{"formula": "4H-zinc sulfide", "xc": "HSE06", "cell length a [Å]": 3.835, "lattice parameter c [Å]": 12.54, "measured": "a = 3.82, c = 12.48 Å (4H)"}
{"formula": "Ga2GeMgN4", "sg": "I-42m", "case": "(100) facet, 11.4 Å thin film", "xc": "r2SCAN", "mean distance to the closest neighbouring atom [Å]": 1.881, "film thickness (nucleus to nucleus) [Å]": 11.27, "minimum interatomic distance [Å]": 1.792}
{"formula": "Co2CuHf3", "sg": "P4/mmm", "case": "(110) facet, 6.7 Å thin film", "xc": "HSE06", "computed energy gap [eV]": 0.0}
{"formula": "SrNi2P2", "sg": "I4/mmm", "xc": "LDA", "D(E) averaged from about 0.2 eV below to about 0.2 eV above EF [states/eV per atom]": 0.632}